Calculated properties

Task: estimate the hybrid DFT (HSE06) result for monoclinic C18H30O24Zn3 in C2, no. 5.
Answer: computed VBM–CBM gap 4.40 eV